DFT results

A neutral Se-on-Rh antisite (6-fold site) in Rh5PdSe8 in I-4m2 (28-atom cell, from the pure elements) was studied in OFR2 (remark: doubtful: it includes the strain energy of another functional's geometry), where its ΔEf equals 1.74 eV.
The (110) face of tetragonal Sn4CdTe5 in I4 (d_slab = 13.9 Å) was studied in DFT (PBEsol), where its WF equals 4.29 eV.
Within mBEEF, a neutral Hg-site vacancy (V_Hg) in triclinic HgCuF5 in P-1 (calculated in a cell of 28 atoms) is found to have a total spin magnetic moment of the cell of 0.000 Bohr magnetons and a largest local magnetic moment (spin contribution) of 1.062 Bohr magnetons.
Within HSE06 hybrid DFT, monoclinic VSrP2O8 in C2/m (remark: doubtful) is found to have a calculated maximum gap around the Fermi energy of 2.787 eV.
Within HSE06 hybrid DFT, a Ca atom occupying a La lattice site (Ca_La) (12-fold site) in tetragonal BiCu2La5 in I4/mcm (1 out of 20) (remark: doubtful: the cells may differ in a second way, such as a distortion that only some of them made, so their differences needn't come from the stated change) is found to have a DOS within ~0.4 eV of EF of 0.842 states/eV per atom.
A sheet of Pd5SnSe2 in I4/mmm (2 layers) was studied in HSEsol, where its DOS within ~0.2 eV of EF equals 0.359 states/eV per atom.
tetragonal FeNi3 in P4/mmm was studied in r2SCAN meta-GGA, where its unit-cell edge length a equals 2.480 Å and its c equals 7.051 Å.
A neutral Ba-site vacancy (V_Ba) in cubic CdBa2TeO6 in Fm-3m (calculated in a cell of 30 atoms) was studied in r2SCAN+D3(BJ), where its total spin magnetic moment of the cell equals 2 Bohr magnetons and its largest local magnetic moment (spin contribution) equals 0.199 Bohr magnetons.
A Sb atom occupying an Al lattice site (Sb_Al) (next to 7 Al and 5 Mn) in gamma2-Al8Mn5 in R3m (1 out of 16) was studied in r2SCAN+rVV10, where its DOS within ~0.4 eV of EF equals 0.507 states/eV per atom, its spin polarization near the Fermi level equals -23.03 %, its total spin magnetic moment of the cell equals 28.97 Bohr magnetons and its largest local magnetic moment (spin contribution) equals 3.309 Bohr magnetons.
rhombohedral Ag2CaLi2As2 in R-3m was studied in SCAN+rVV10, where its DOS within ~0.2 eV of EF equals 0.096 states/eV per atom.
Within DFT-LDA, Si substituting for In (site 1 of 2) in Cu2ZnIn2S5 in P1 (1 in 8) is found to have a calculated HOMO-LUMO gap of 0.000 eV.
A Cl atom occupying a Se lattice site (Cl_Se) in tetragonal InCu2BSe4 in I-4 (1 out of 20) was studied in DFT (PBEsol), where its calculated maximum gap around the Fermi energy equals 0.233 eV and its calculated HOMO-LUMO gap equals 0.000 eV.